At the HSE06 level, CdPbGeO4 [Pmc21] shows a volume per atom of 13.9 Å³/atom.